First-principles data

With r2SCAN+rVV10, we obtain for monoclinic Ca$_{2}$Pd$_{2}$Bi$_{3}$ [C2/m, #12] a Fermi-level density of states of 0.44 per eV per atom.
With r2SCAN+rVV10, we obtain for rhombohedral LaYGeS [R3m, #160] a Fermi-level density of states of 0.21 per eV per atom.